Computed values

We ran one-shot HSE06 on r2SCAN+rVV10 orbitals and geometries on a free-standing (111) film of 6 cation layers cut from polar orthorhombic (Pca21) Hf0.5Zr0.5O2 (polar axis c, Hf and Zr in alternate planes, 1×2 cell, with 2 × (OH⁻ added on the positive face and H⁺ added on the negative face), doped with 2 La for Hf and 1 O vacancy per 91 Å² cell, dopants in the outermost cation layer at the polarization's positive face) (remark: not checked against measurements; includes a lasting rearrangement of the host) and found that its ΔE_sol(La) (hex. La2O3 in, monoclinic HfO2 out) is -1.663 eV per La.